Na2Ag2SeTe [P4mm, tetragonal] by DFT-PBEsol (remark: without LO-TO splitting) => maximum zone-center phonon frequency (no LO-TO splitting) 166 1/cm
Ge2BiGaSe5 [P3m1, trigonal] by DFT-PBE => computed Eg (direct) 0.399 eV
RuCoNi2Si8 [P2/m, monoclinic], -3% (001) biaxial strain by DFT (LDA) => atomic volume 12.6 Å^3/atom
MoSeTe, 2D form by DFT-PBEsol (remark: doubtful) => ionization energy 4.89 eV
La2CuIn [P4/mmm, tetragonal], lattice parameters set to La2CuAl values by DFT-PBE => DOS near EF (about ±0.2 eV) 1.117 states/eV per atom, Fermi velocity averaged over the Fermi surface 2.664 10⁵ m/s
Ta3VC4 [Pm-3m, cubic], lattice parameters set to Hf3VC4 values by SevenNet-0 (machine-learned potential) => GH 91.99 GPa, aggregate Young's modulus Y (VRH) 242.2 GPa, elastic tensor component C11 386.8 GPa, elastic tensor component C12 136.3 GPa, elastic tensor component C44 74.68 GPa, polycrystalline Poisson's ratio ν (Hill average) 0.316
ZnSnN2 [R3m, rhombohedral] by PET-OMat-S (machine-learned potential) => enthalpy of formation 0.08 eV/atom
BaSrF4 [P4/mmm], +2% biaxial strain in the (100) plane by DFT-PBE => E_strained − E_unstrained 4.545 meV per atom, average in-plane stress (tensile positive) 1.894 GPa